Simulation summary

formula, space group, system, functional, remark, result
zinc-blende InP, F-43m, "N on P's site next to P on In's site, in its lowest form at each charge", r²SCAN, -, "P_min (q = 0), lowest principal value of the elastic dipole tensor P_ij (P > 0 for expansion) -17.9 eV; intermediate principal elastic dipole component, charge 0 (sign convention: positive = expansive) -17.9 eV; highest principal component of the elastic dipole tensor, P_max (charge state 0, positive for expansion of the host) 0.7 eV"
alpha-gallium mononitride, -, "fluorine-iron pair (F_{i}–Fe_{Ga}), lowest-energy configuration for each charge state", HSE06, not checked against measurements, "lowest of the three principal elastic dipole components, charge -1, Fermi level pinned to the VBM (positive = lattice dilation) 10.7 eV; intermediate principal value of the elastic dipole tensor (positive = expansive) for charge state -1, Fermi level at the VBM 11.0 eV; maximum eigenvalue of the elastic dipole tensor P_ij for q = -1 and E_F = E_VBM (positive = expansive) 12.9 eV"
monoclinic hafnium(IV) oxide, -, "yttrium-tin pair (Y_{Hf}–Sn_{Hf}), lowest-energy configuration for each charge state", DD-r2SCAN, not checked against measurements, "lowest of the three principal elastic dipole components, charge -1, Fermi level pinned to the VBM (positive = lattice dilation) 5.6 eV; intermediate principal value of the elastic dipole tensor (positive = expansive) for charge state -1, Fermi level at the VBM 9.0 eV; maximum eigenvalue of the elastic dipole tensor P_ij for q = -1 and E_F = E_VBM (positive = expansive) 17.4 eV"
beta-trisilicon tetranitride, -, "aluminum-aluminum pair (Al_{Si}–Al_{Si}), lowest-energy configuration for each charge state", r²SCAN, the supercell may bias an open shell's anisotropy; not checked against measurements, "lowest of the three principal elastic dipole components, charge -1, Fermi level pinned to the VBM (positive = lattice dilation) 13.6 eV; intermediate principal value of the elastic dipole tensor (positive = expansive) for charge state -1, Fermi level at the VBM 14.0 eV; maximum eigenvalue of the elastic dipole tensor P_ij for q = -1 and E_F = E_VBM (positive = expansive) 17.3 eV"
periclase (magnesium monoxide), -, "gallium-fluorine pair (Ga_{Mg}–F_{O}), lowest-energy configuration for each charge state", DD-r2SCAN, not checked against measurements, "P_min (q = 0), lowest principal value of the elastic dipole tensor P_ij (P > 0 for expansion) 12.6 eV; intermediate principal elastic dipole component, charge 0 (sign convention: positive = expansive) 12.6 eV; highest principal component of the elastic dipole tensor, P_max (charge state 0, positive for expansion of the host) 14.2 eV"
4H-SiC, P63mc, "Si on C's site next to interstitial H, in its lowest form at each charge", DD-r2SCAN, not checked against measurements, "lowest of the three principal elastic dipole components, charge -1, Fermi level pinned to the VBM (positive = lattice dilation) 24.1 eV; intermediate principal value of the elastic dipole tensor (positive = expansive) for charge state -1, Fermi level at the VBM 24.7 eV; maximum eigenvalue of the elastic dipole tensor P_ij for q = -1 and E_F = E_VBM (positive = expansive) 31.8 eV"
baddeleyite (zirconium(IV) oxide), -, "nitrogen-gallium pair (N_{O}–Ga_{Zr}), lowest-energy configuration for each charge state", r²SCAN, not checked against measurements, "lowest of the three principal elastic dipole components, charge +4, Fermi level pinned to the VBM (positive = lattice dilation) -0.9 eV; intermediate principal value of the elastic dipole tensor (positive = expansive) for charge state +4, Fermi level at the VBM 14.5 eV; maximum eigenvalue of the elastic dipole tensor P_ij for q = +4 and E_F = E_VBM (positive = expansive) 17.1 eV"
β-gallium sesquioxide, "C2/m, No. 12", "tin-nitrogen pair (Sn_{Ga}–N_{O}), lowest-energy configuration for each charge state", r²SCAN, the supercell may bias an open shell's anisotropy; not checked against measurements, "lowest of the three principal elastic dipole components, charge +1, Fermi level pinned to the VBM (positive = lattice dilation) 6.5 eV; intermediate principal value of the elastic dipole tensor (positive = expansive) for charge state +1, Fermi level at the VBM 9.3 eV; maximum eigenvalue of the elastic dipole tensor P_ij for q = +1 and E_F = E_VBM (positive = expansive) 12.0 eV"
tetragonal HfSiO4 (hafnium(IV) silicate), "I41/amd, No. 141", "gold interstitial, most stable configuration on the diffusion path", PBEsol, a rival form or path lies close; not checked against measurements, "lowest of the three principal elastic dipole components, charge -1, Fermi level pinned to the VBM (positive = lattice dilation) 14.4 eV; intermediate principal value of the elastic dipole tensor (positive = expansive) for charge state -1, Fermi level at the VBM 20.5 eV; maximum eigenvalue of the elastic dipole tensor P_ij for q = -1 and E_F = E_VBM (positive = expansive) 23.7 eV"
theta-Al2O3, C2/m, "Ca on Al's site next to a vacancy of Al, in the lowest form on its migration path", HSE06, depends on the cell's size; a rival form or path lies close; not checked against measurements, "lowest of the three principal elastic dipole components, charge -4, Fermi level pinned to the VBM (positive = lattice dilation) -2.1 eV; intermediate principal value of the elastic dipole tensor (positive = expansive) for charge state -4, Fermi level at the VBM 17.6 eV; maximum eigenvalue of the elastic dipole tensor P_ij for q = -4 and E_F = E_VBM (positive = expansive) 36.5 eV"
zircon (ZrSiO4), -, "yttrium-nitrogen pair (Y_{Zr}–N_{O}), lowest-energy configuration for each charge state", DD-r2SCAN, the pair may not be bound; the supercell may bias an open shell's anisotropy; not checked against measurements, "lowest of the three principal elastic dipole components, charge -1, Fermi level pinned to the VBM (positive = lattice dilation) 13.7 eV; intermediate principal value of the elastic dipole tensor (positive = expansive) for charge state -1, Fermi level at the VBM 16.5 eV; maximum eigenvalue of the elastic dipole tensor P_ij for q = -1 and E_F = E_VBM (positive = expansive) 19.5 eV"
cubic zinc telluride, -, "copper substituting for zinc, lowest-energy configuration for each charge state", r²SCAN, not checked against measurements, "P_min (q = 0), lowest principal value of the elastic dipole tensor P_ij (P > 0 for expansion) -4.3 eV; intermediate principal elastic dipole component, charge 0 (sign convention: positive = expansive) -1.4 eV; highest principal component of the elastic dipole tensor, P_max (charge state 0, positive for expansion of the host) -1.4 eV"
cubic yttrium sesquioxide, -, "silicon-hafnium pair (Si_{Y}–Hf_{Y}), lowest-energy configuration for each charge state", HSE06, not checked against measurements, "P_min (q = 0), lowest principal value of the elastic dipole tensor P_ij (P > 0 for expansion) -17.1 eV; intermediate principal elastic dipole component, charge 0 (sign convention: positive = expansive) -11.1 eV; highest principal component of the elastic dipole tensor, P_max (charge state 0, positive for expansion of the host) 1.4 eV"
elemental silicon-I, -, "tin-sulfur pair (Sn_{Si}–S_{Si}), lowest-energy configuration for each charge state", r²SCAN, -, "P_min (q = 0), lowest principal value of the elastic dipole tensor P_ij (P > 0 for expansion) 3.3 eV; intermediate principal elastic dipole component, charge 0 (sign convention: positive = expansive) 7.2 eV; highest principal component of the elastic dipole tensor, P_max (charge state 0, positive for expansion of the host) 7.2 eV"
hexagonal lanthanum sesquioxide, -, "zirconium-fluorine pair (Zr_{La}–F_{O}), lowest-energy configuration for each charge state", HSE06, not checked against measurements, "P_min (q = 0), lowest principal value of the elastic dipole tensor P_ij (P > 0 for expansion) -2.2 eV; intermediate principal elastic dipole component, charge 0 (sign convention: positive = expansive) 1.2 eV; highest principal component of the elastic dipole tensor, P_max (charge state 0, positive for expansion of the host) 3.5 eV"
HfZrO4, Pc, "N on O's site next to Y on Zr's site, an ordered alloy, in its lowest form at each charge", DD-r2SCAN, the supercell may bias an open shell's anisotropy; not checked against measurements, "lowest of the three principal elastic dipole components, charge +1, Fermi level pinned to the VBM (positive = lattice dilation) 8.2 eV; intermediate principal value of the elastic dipole tensor (positive = expansive) for charge state +1, Fermi level at the VBM 15.6 eV; maximum eigenvalue of the elastic dipole tensor P_ij for q = +1 and E_F = E_VBM (positive = expansive) 24.3 eV"
diamond-cubic germanium, -, "indium-carbon pair (In_{Ge}–C_{Ge}), lowest-energy configuration for each charge state", HSE06, -, "lowest of the three principal elastic dipole components, charge -1, Fermi level pinned to the VBM (positive = lattice dilation) -8.3 eV; intermediate principal value of the elastic dipole tensor (positive = expansive) for charge state -1, Fermi level at the VBM -8.3 eV; maximum eigenvalue of the elastic dipole tensor P_ij for q = -1 and E_F = E_VBM (positive = expansive) -6.2 eV"
zinc-blende GaAs, F-43m, "Ir on Ga's site, in its lowest form at each charge", HSE06, the spin is unsure, "P_min (q = 0), lowest principal value of the elastic dipole tensor P_ij (P > 0 for expansion) -4.9 eV; intermediate principal elastic dipole component, charge 0 (sign convention: positive = expansive) 0.7 eV; highest principal component of the elastic dipole tensor, P_max (charge state 0, positive for expansion of the host) 0.7 eV"
quartz (silicon(IV) oxide), "P3221, No. 154", "sulfur-boron pair (S_{O}–B_{Si}), lowest-energy configuration for each charge state", DD-r2SCAN, not checked against measurements, "lowest of the three principal elastic dipole components, charge -1, Fermi level pinned to the VBM (positive = lattice dilation) -2.9 eV; intermediate principal value of the elastic dipole tensor (positive = expansive) for charge state -1, Fermi level at the VBM -1.3 eV; maximum eigenvalue of the elastic dipole tensor P_ij for q = -1 and E_F = E_VBM (positive = expansive) 9.0 eV"
cubic zinc monosulfide, -, "chlorine interstitial, most stable configuration on the diffusion path", r²SCAN, a rival form or path lies close; not checked against measurements, "lowest of the three principal elastic dipole components, charge +1, Fermi level pinned to the VBM (positive = lattice dilation) 10.4 eV; intermediate principal value of the elastic dipole tensor (positive = expansive) for charge state +1, Fermi level at the VBM 13.7 eV; maximum eigenvalue of the elastic dipole tensor P_ij for q = +1 and E_F = E_VBM (positive = expansive) 20.3 eV"
2H-aluminium nitride, -, "zinc-germanium pair (Zn_{Al}–Ge_{Al}), lowest-energy configuration for each charge state", HSE06, not checked against measurements, "lowest of the three principal elastic dipole components, charge +1, Fermi level pinned to the VBM (positive = lattice dilation) 3.9 eV; intermediate principal value of the elastic dipole tensor (positive = expansive) for charge state +1, Fermi level at the VBM 4.3 eV; maximum eigenvalue of the elastic dipole tensor P_ij for q = +1 and E_F = E_VBM (positive = expansive) 9.4 eV"
anatase titanium(IV) oxide, "I41/amd, No. 141", "silver interstitial, most stable configuration on the diffusion path", PBEsol, the supercell may bias an open shell's anisotropy; not checked against measurements, "lowest of the three principal elastic dipole components, charge +2, Fermi level pinned to the VBM (positive = lattice dilation) 10.8 eV; intermediate principal value of the elastic dipole tensor (positive = expansive) for charge state +2, Fermi level at the VBM 16.0 eV; maximum eigenvalue of the elastic dipole tensor P_ij for q = +2 and E_F = E_VBM (positive = expansive) 16.0 eV"
CuAu-I ordered In0.5Ga0.5As, -, "cadmium substituting for gallium, ordered alloy, lowest-energy configuration for each charge state", DD-r2SCAN, not checked against measurements, "lowest of the three principal elastic dipole components, charge -1, Fermi level pinned to the VBM (positive = lattice dilation) 3.6 eV; intermediate principal value of the elastic dipole tensor (positive = expansive) for charge state -1, Fermi level at the VBM 3.6 eV; maximum eigenvalue of the elastic dipole tensor P_ij for q = -1 and E_F = E_VBM (positive = expansive) 5.2 eV"
orthorhombic Si2N2O (disilicon dinitride oxide), "Cmc21, No. 36", "platinum interstitial, most stable configuration on the diffusion path", HSE06, a rival form or path lies close; not checked against measurements, "P_min (q = 0), lowest principal value of the elastic dipole tensor P_ij (P > 0 for expansion) 3.1 eV; intermediate principal elastic dipole component, charge 0 (sign convention: positive = expansive) 4.6 eV; highest principal component of the elastic dipole tensor, P_max (charge state 0, positive for expansion of the host) 6.3 eV"